We ran hybrid DFT (HSE06) on a neutral missing W atom in TiNbWRu [#47] (pure-element reservoirs, 32-atom supercell) (remark: doubtful: it includes the strain energy of another functional's geometry) and found that its energy of formation is 2.05 eV. When a neutral missing S atom in HgSnS [#2] (pure-element reservoirs, 36-atom supercell) is calculated with DFT-PBEsol, the energy of formation is 1.52 eV. We ran DFT-PBEsol on a neutral missing Sb atom (site 2 of 4) in InGa5Sb6 [#146] (pure-element reservoirs, 24-atom supercell) and found that its energy of formation is 2.73 eV. When neutral H at an interstitial site in Ba5InAl5 [#187] (pure-element reservoirs, 33-atom supercell) is calculated with DFT (r2SCAN), the energy of formation is -0.55 eV. When a neutral native S interstitial in In2STe2 [#43] (pure-element reservoirs, 30-atom supercell) is calculated with DFT-PBEsol, the energy of formation is 0.09 eV. We ran hybrid DFT (HSE06) on neutral Li at an interstitial site in Ge11Si [#157] (Ge-rich limit, 72-atom supercell) (remark: doubtful: it includes the strain energy of another functional's geometry) and found that its energy of formation is 0.39 eV. We ran DFT (r2SCAN) on a neutral O vacancy (next to 1 Fe) in Ba3FeO4 [R-3c] (32-atom cell, from the pure elements) and found that its energy of formation is 5.54 eV. We ran PBEsol+SOC on a neutral missing In atom in ZrPtIn [#216] (pure-element reservoirs, 24-atom supercell) and found that its energy of formation is 2.72 eV. We ran DFT (r2SCAN) on neutral N at an interstitial site in Ir5RhAl6 [#65] (pure-element reservoirs, 36-atom supercell) and found that its energy of formation is 3.50 eV. When a neutral Au-on-Pd antisite defect (site 5 of 5) in ZrPd14Au [#123] (pure-element reservoirs, 32-atom supercell) is calculated with DFT-PBEsol, the energy of formation is -0.08 eV. When neutral H at an interstitial site in Pt4Pd4Bi [#139] (pure-element reservoirs, 27-atom supercell) is calculated with DFT-PBEsol, the energy of formation is 0.03 eV. We ran PET-OMAD-S (machine-learned potential) on a neutral Al-on-As antisite defect (site 2 of 2) in GaAl2N2As [#1] (pure-element reservoirs, 24-atom supercell) and found that its energy of formation is 2.57 eV.